| Formula | Symmetry | Functional | Shear modulus [GPa] | Elastic modulus [GPa] |
|---|---|---|---|---|
| PtLu2O2 | P-3m1 | r2SCAN+rVV10 | 57 | 152 |